DFT results

An O atom (bonded to 4 Zn; 2.07 Å from the defect) at interstitial H (charge +1; as a hydroxyl; nearest metals Zn at 2.4 Å, Zn at 2.5 Å, Zn at 2.5 Å, Zn at 2.6 Å and Zn at 2.6 Å) in amorphous In-Zn-O with In:Zn = 1:5 was studied in DFT (r2SCAN) (remark: not checked against measurements; a learned potential made the glass; includes a lasting rearrangement of the glass; without the cell's charged background, about 0.2 eV higher per unit of positive charge; with the core hole its sign may differ), where its initial-state oxygen 1s core-electron binding energy minus its mean value in the film without defects equals -0.06 eV and its O 1s binding energy shift in the initial-state approximation, relative to the same atom without the defect equals 0.13 eV.
Within DFT (r2SCAN), an O atom (bonded to 3 In and 1 Zn; 3.39 Å from the defect) at an O vacancy (charge 0; the missing O was bonded to 2 In and 1 Ga; nearest metals In at 1.5 Å, In at 2.0 Å, Ga at 2.1 Å, Ga at 3.2 Å and Zn at 3.4 Å) in amorphous In-Ga-Zn oxide (In:Ga:Zn = 2:1:2) (remark: not checked against measurements; a learned potential made the glass; with the core hole its sign may differ) is found to have an initial-state oxygen 1s core-electron binding energy minus its mean value in the film without defects of 0.01 eV and an O 1s binding energy shift in the initial-state approximation, relative to the same atom without the defect of -0.12 eV.
Within DFT (r2SCAN), an O atom (bonded to 3 In and 1 Zn; 3.03 Å from the defect) at an O vacancy (charge +2; the missing O was bonded to 3 In and 1 Zn; nearest metals Zn at 1.8 Å, In at 2.5 Å, In at 2.7 Å, In at 2.7 Å and Zn at 3.0 Å) in amorphous In-Zn-O with In:Zn = 1:1 (remark: not checked against measurements; a learned potential made the glass; includes a lasting rearrangement of the glass; without the cell's charged background, about 0.2 eV higher per unit of positive charge; with the core hole its sign may differ) is found to have an initial-state oxygen 1s core-electron binding energy minus its mean value in the film without defects of 0.16 eV and an O 1s binding energy shift in the initial-state approximation, relative to the same atom without the defect of -0.09 eV.
Within DFT (r2SCAN), an O atom (bonded to 2 Ga; 3.18 Å from the defect) at an O vacancy (charge +2; the missing O was bonded to 3 Ga; nearest metals Ga at 1.6 Å, Ga at 2.5 Å, Ga at 2.7 Å, Ga at 3.2 Å and Ga at 3.3 Å) in amorphous Ga2O3 (a-Ga2O3) (remark: not checked against measurements; a learned potential made the glass; without the cell's charged background, about 0.2 eV higher per unit of positive charge; with the core hole its sign may differ) is found to have an initial-state oxygen 1s core-electron binding energy minus its mean value in the film without defects of -0.84 eV and an O 1s binding energy shift in the initial-state approximation, relative to the same atom without the defect of -0.38 eV.
An O atom (bonded to 1 In, 1 Ga and 1 Zn; 3.20 Å from the defect) at an O vacancy holding one H (charge -1; as H on metal; the missing O was bonded to 2 Ga and 1 Zn; nearest metals Ga at 1.5 Å, Ga at 1.6 Å, Zn at 2.0 Å, Ga at 3.5 Å and Zn at 3.5 Å) in amorphous In-Ga-Zn oxide (In:Ga:Zn = 1:3:2) was studied in DFT (r2SCAN) (remark: not checked against measurements; a learned potential made the glass; metals trap two of the electrons, and in HSE06 such forms are almost never as stable as charge +1; without the cell's charged background, about 0.2 eV higher per unit of positive charge; with the core hole its sign may differ), where its initial-state oxygen 1s core-electron binding energy minus its mean value in the film without defects equals -0.55 eV and its O 1s binding energy shift in the initial-state approximation, relative to the same atom without the defect equals -0.03 eV.
Within DFT (r2SCAN), an O atom (bonded to 2 In and 1 Ga; 3.65 Å from the defect) at interstitial H (charge -1; as a hydroxyl; nearest metals Ga at 2.3 Å, In at 2.6 Å, In at 2.7 Å, Ga at 2.7 Å and Ga at 2.7 Å) in amorphous In-Ga-O with In:Ga = 1:1 (remark: not checked against measurements; a learned potential made the glass; metals trap two of the electrons, and in HSE06 such forms are almost never as stable as charge +1; includes a lasting rearrangement of the glass; without the cell's charged background, about 0.2 eV higher per unit of positive charge; with the core hole its sign may differ) is found to have an initial-state oxygen 1s core-electron binding energy minus its mean value in the film without defects of -0.78 eV and an O 1s binding energy shift in the initial-state approximation, relative to the same atom without the defect of -0.04 eV.
An O atom (bonded to 2 Ga and 1 Zn; 2.39 Å from the defect) at interstitial H (charge +1; as a hydroxyl; nearest metals In at 2.7 Å, In at 2.8 Å, Zn at 2.8 Å, Zn at 2.8 Å and Ga at 3.1 Å) in amorphous multicomponent oxide with In, Ga and Zn cations in a mole ratio of 2:1:3 was studied in DFT (r2SCAN) (remark: not checked against measurements; a learned potential made the glass; includes a lasting rearrangement of the glass; without the cell's charged background, about 0.2 eV higher per unit of positive charge; with the core hole its sign may differ), where its initial-state oxygen 1s core-electron binding energy minus its mean value in the film without defects equals 0.64 eV and its O 1s binding energy shift in the initial-state approximation, relative to the same atom without the defect equals 0.39 eV.
An O atom (bonded to 1 In and 2 Zn; 3.07 Å from the defect) at an O vacancy (charge +2; the missing O was bonded to 1 In, 1 Ga and 2 Zn; nearest metals Zn at 2.6 Å, In at 2.6 Å, Ga at 2.7 Å, Zn at 2.8 Å and Ga at 3.2 Å) in amorphous multicomponent oxide with In, Ga and Zn cations in a mole ratio of 1:1:4 was studied in DFT (r2SCAN) (remark: not checked against measurements; a learned potential made the glass; without the cell's charged background, about 0.2 eV higher per unit of positive charge; with the core hole its sign may differ), where its initial-state oxygen 1s core-electron binding energy minus its mean value in the film without defects equals -0.22 eV and its O 1s binding energy shift in the initial-state approximation, relative to the same atom without the defect equals -0.09 eV.
Within DFT (r2SCAN), an O atom (neighbours Ga at 1.84 Å (which has 4 O), Ga at 1.91 Å (5 O), Ga at 1.98 Å (5 O)) in amorphous Ga-Zn-O with Ga:Zn = 5:1 (sample 5, generated by quenching, no defect introduced) (remark: not checked against measurements; a learned potential made the glass) is found to have an initial-state oxygen 1s core-electron binding energy minus its mean value in the film without defects of -0.11 eV.
An O atom (bonded to 2 In and 2 Zn; 2.77 Å from the defect) at an O vacancy holding one H (charge +1; as H on metal; the missing O was bonded to 2 In and 2 Zn; nearest metals Zn at 1.9 Å, In at 2.1 Å, In at 2.2 Å, Zn at 2.7 Å and Zn at 3.4 Å) in amorphous In-Zn-O with In:Zn = 1:2 was studied in DFT (r2SCAN) (remark: not checked against measurements; a learned potential made the glass; includes a lasting rearrangement of the glass; without the cell's charged background, about 0.2 eV higher per unit of positive charge; with the core hole its sign may differ), where its initial-state oxygen 1s core-electron binding energy minus its mean value in the film without defects equals 0.25 eV and its O 1s binding energy shift in the initial-state approximation, relative to the same atom without the defect equals 0.03 eV.
Within DFT (r2SCAN), an O atom (bonded to 4 Zn; 2.83 Å from the defect) at an O vacancy (charge +2; the missing O was bonded to 4 Zn; nearest metals Zn at 2.1 Å, Zn at 2.4 Å, Zn at 2.5 Å, Zn at 2.5 Å and Zn at 3.0 Å) in amorphous Ga-Zn oxide (Ga:Zn = 1:5) (remark: not checked against measurements; a learned potential made the glass; without the cell's charged background, about 0.2 eV higher per unit of positive charge; with the core hole its sign may differ) is found to have an initial-state oxygen 1s core-electron binding energy minus its mean value in the film without defects of 0.51 eV and an O 1s binding energy shift in the initial-state approximation, relative to the same atom without the defect of 0.15 eV.
An O atom (bonded to 3 In and 1 Ga; 3.38 Å from the defect) at interstitial H (charge -1; as a hydroxyl; nearest metals Ga at 2.5 Å, In at 2.7 Å, In at 2.8 Å, In at 3.0 Å and Ga at 3.0 Å) in amorphous In-Ga-Zn oxide (In:Ga:Zn = 2:3:1) was studied in DFT (r2SCAN) (remark: not checked against measurements; a learned potential made the glass; it may ionize in a larger cell; metals trap two of the electrons, and in HSE06 such forms are almost never as stable as charge +1; without the cell's charged background, about 0.2 eV higher per unit of positive charge; with the core hole its sign may differ), where its initial-state oxygen 1s core-electron binding energy minus its mean value in the film without defects equals 0.47 eV and its O 1s binding energy shift in the initial-state approximation, relative to the same atom without the defect equals 0.00 eV.
Within DFT (r2SCAN), an O atom (bonded to 3 Ga; 3.83 Å from the defect) at interstitial H (charge +1; as a hydroxyl; nearest metals Ga at 2.3 Å, Ga at 2.4 Å, In at 2.5 Å, Ga at 3.0 Å and In at 3.0 Å) in amorphous In-Ga-O with In:Ga = 1:2 (remark: not checked against measurements; a learned potential made the glass; without the cell's charged background, about 0.2 eV higher per unit of positive charge; with the core hole its sign may differ) is found to have an initial-state oxygen 1s core-electron binding energy minus its mean value in the film without defects of 0.37 eV and an O 1s binding energy shift in the initial-state approximation, relative to the same atom without the defect of 0.02 eV.
An O atom (bonded to 3 In and 1 Ga; 2.72 Å from the defect) at interstitial H (charge -1; as a hydroxyl; nearest metals Ga at 2.3 Å, Ga at 2.5 Å, In at 2.6 Å, In at 3.1 Å and In at 3.2 Å) in amorphous In-Ga-Zn oxide (In:Ga:Zn = 3:2:1) was studied in DFT (r2SCAN) (remark: not checked against measurements; a learned potential made the glass; metals trap two of the electrons, and in HSE06 such forms are almost never as stable as charge +1; includes a lasting rearrangement of the glass; without the cell's charged background, about 0.2 eV higher per unit of positive charge; with the core hole its sign may differ), where its initial-state oxygen 1s core-electron binding energy minus its mean value in the film without defects equals -0.03 eV and its O 1s binding energy shift in the initial-state approximation, relative to the same atom without the defect equals -0.24 eV.
Within DFT (r2SCAN), an O atom (bonded to 3 In and 1 Zn; 3.99 Å from the defect) at interstitial H (charge -1; as a hydroxyl; nearest metals In at 2.5 Å, In at 2.5 Å, Zn at 2.5 Å, In at 2.8 Å and In at 3.0 Å) in amorphous multicomponent oxide with In, Ga and Zn cations in a mole ratio of 4:1:1 (remark: not checked against measurements; a learned potential made the glass; metals trap two of the electrons, and in HSE06 such forms are almost never as stable as charge +1; includes a lasting rearrangement of the glass; without the cell's charged background, about 0.2 eV higher per unit of positive charge; with the core hole its sign may differ) is found to have an initial-state oxygen 1s core-electron binding energy minus its mean value in the film without defects of 0.40 eV and an O 1s binding energy shift in the initial-state approximation, relative to the same atom without the defect of 0.19 eV.
An O atom (bonded to 3 Ga; 2.30 Å from the defect) at interstitial H (charge -1; as H on metal; nearest metals Ga at 1.7 Å, Ga at 1.8 Å, Ga at 2.7 Å, Ga at 3.2 Å and Ga at 3.2 Å) in amorphous In-Ga-O with In:Ga = 1:5 was studied in DFT (r2SCAN) (remark: not checked against measurements; a learned potential made the glass; usually not the lowest form at this charge; without the cell's charged background, about 0.2 eV higher per unit of positive charge; with the core hole its sign may differ), where its initial-state oxygen 1s core-electron binding energy minus its mean value in the film without defects equals -0.11 eV and its O 1s binding energy shift in the initial-state approximation, relative to the same atom without the defect equals -0.66 eV.
An O atom (bonded to 4 In; 2.72 Å from the defect) at interstitial H (charge +1; as a hydroxyl; nearest metals In at 2.5 Å, In at 2.5 Å, Ga at 2.5 Å, Ga at 2.5 Å and In at 2.9 Å) in amorphous In-Ga-Zn oxide (In:Ga:Zn = 2:1:1) was studied in DFT (r2SCAN) (remark: not checked against measurements; a learned potential made the glass; without the cell's charged background, about 0.2 eV higher per unit of positive charge; with the core hole its sign may differ), where its initial-state oxygen 1s core-electron binding energy minus its mean value in the film without defects equals -0.09 eV and its O 1s binding energy shift in the initial-state approximation, relative to the same atom without the defect equals 0.06 eV.
Within DFT (r2SCAN), an O atom (bonded to 3 In; 3.06 Å from the defect) at interstitial H (charge +1; as a hydroxyl; nearest metals Zn at 2.4 Å, In at 2.6 Å, In at 2.7 Å, In at 2.8 Å and Zn at 2.8 Å) in amorphous In-Zn-O with In:Zn = 5:1 (remark: not checked against measurements; a learned potential made the glass; without the cell's charged background, about 0.2 eV higher per unit of positive charge; with the core hole its sign may differ) is found to have an initial-state oxygen 1s core-electron binding energy minus its mean value in the film without defects of -0.45 eV and an O 1s binding energy shift in the initial-state approximation, relative to the same atom without the defect of 0.05 eV.
An O atom (bonded to 1 In, 1 Ga and 2 Zn; 3.81 Å from the defect) at interstitial H (charge -1; as a hydroxyl; nearest metals Zn at 2.4 Å, Zn at 2.5 Å, Zn at 2.6 Å, Zn at 2.7 Å and In at 2.8 Å) in amorphous In-Ga-Zn oxide (In:Ga:Zn = 1:1:2) was studied in DFT (r2SCAN) (remark: not checked against measurements; a learned potential made the glass; it may ionize in a larger cell; metals trap two of the electrons, and in HSE06 such forms are almost never as stable as charge +1; without the cell's charged background, about 0.2 eV higher per unit of positive charge; with the core hole its sign may differ), where its initial-state oxygen 1s core-electron binding energy minus its mean value in the film without defects equals 0.79 eV and its O 1s binding energy shift in the initial-state approximation, relative to the same atom without the defect equals 0.07 eV.
An O atom (of a hydroxyl; neighbours Zn at 2.01 Å (which has 4 O), In at 2.24 Å (4 O); H at 0.980 Å; 0.98 Å from the defect) at interstitial H (charge -1; as a hydroxyl; nearest metals Zn at 2.5 Å, Zn at 2.6 Å, In at 2.7 Å, In at 2.8 Å and In at 3.1 Å) in amorphous In-Ga-Zn oxide (In:Ga:Zn = 1:3:6) was studied in DFT (r2SCAN) (remark: not checked against measurements; a learned potential made the glass; metals trap two of the electrons, and in HSE06 such forms are almost never as stable as charge +1; without the cell's charged background, about 0.2 eV higher per unit of positive charge; with the core hole its sign may differ), where its initial-state oxygen 1s core-electron binding energy minus its mean value in the film without defects equals -0.04 eV and its O 1s binding energy shift in the initial-state approximation, relative to the same atom without the defect equals 0.49 eV.
An O atom (bonded to 3 In and 1 Ga; to 3 In, 1 Ga and 1 Zn without the defect; 4.00 Å from the defect) at an O vacancy (charge 0; the missing O was bonded to 4 In; nearest metals In at 1.9 Å, In at 2.3 Å, In at 2.6 Å, In at 2.6 Å and In at 2.8 Å) in amorphous multicomponent oxide with In, Ga and Zn cations in a mole ratio of 3:1:1 was studied in DFT (r2SCAN) (remark: not checked against measurements; a learned potential made the glass; it may ionize in a larger cell; with the core hole its sign may differ), where its initial-state oxygen 1s core-electron binding energy minus its mean value in the film without defects equals 0.08 eV and its O 1s binding energy shift in the initial-state approximation, relative to the same atom without the defect equals -0.01 eV.
An O atom (bonded to 2 In and 1 Ga; 3.45 Å from the defect) at interstitial H (charge -1; as a hydroxyl; nearest metals Zn at 2.6 Å, In at 2.7 Å, Ga at 2.8 Å, Zn at 2.8 Å and In at 2.8 Å) in amorphous In-Ga-Zn oxide (In:Ga:Zn = 5:1:6) was studied in DFT (r2SCAN) (remark: not checked against measurements; a learned potential made the glass; it may ionize in a larger cell; metals trap two of the electrons, and in HSE06 such forms are almost never as stable as charge +1; without the cell's charged background, about 0.2 eV higher per unit of positive charge; with the core hole its sign may differ), where its initial-state oxygen 1s core-electron binding energy minus its mean value in the film without defects equals -0.03 eV and its O 1s binding energy shift in the initial-state approximation, relative to the same atom without the defect equals -0.10 eV.
Within DFT (r2SCAN), an O atom (bonded to 2 In and 1 Ga; 3.28 Å from the defect) at an O vacancy with one H 2.9 Å away (charge -1; as H on metal; the missing O was bonded to 3 In; the metals nearest to the vacant site are In at 1.9 Å, In at 1.9 Å, In at 2.0 Å, Zn at 2.9 Å and Ga at 3.5 Å) in InGaZnO4 (amorphous, quench rate = 3 K/ps) (remark: not checked against measurements; a learned potential made the glass; metals trap two of the electrons, and in HSE06 such forms are almost never as stable as charge +1; includes a lasting rearrangement of the glass; without the cell's charged background, about 0.2 eV higher per unit of positive charge; with the core hole its sign may differ) is found to have an initial-state oxygen 1s core-electron binding energy minus its mean value in the film without defects of -0.15 eV and an O 1s binding energy shift in the initial-state approximation, relative to the same atom without the defect of -0.05 eV.
Within DFT (r2SCAN), an O atom (bonded to 3 In; 3.23 Å from the defect) at an O vacancy holding one H (charge -1; as H on metal; the missing O was bonded to 4 In; nearest metals In at 1.7 Å, In at 1.9 Å, In at 2.6 Å, In at 2.6 Å and In at 4.0 Å) in amorphous multicomponent oxide with In, Ga and Zn cations in a mole ratio of 10:1:1 (remark: not checked against measurements; a learned potential made the glass; it may ionize in a larger cell; metals trap two of the electrons, and in HSE06 such forms are almost never as stable as charge +1; without the cell's charged background, about 0.2 eV higher per unit of positive charge; with the core hole its sign may differ) is found to have an initial-state oxygen 1s core-electron binding energy minus its mean value in the film without defects of -0.33 eV and an O 1s binding energy shift in the initial-state approximation, relative to the same atom without the defect of -0.15 eV.